First-principles data

| formula | symmetry | functional | La 5d partial density of states at the Fermi level per eV per La atom | La 4f partial density of states at the Fermi level per eV per La atom | Fe 3d partial density of states at the Fermi level per eV per Fe atom | B 2p partial density of states at the Fermi level per eV per B atom |
|---|---|---|---|---|---|---|
| LaFe4B4 | P42/n | r2SCAN | 0.33 | 0.061 | 0.83 | 0.094 |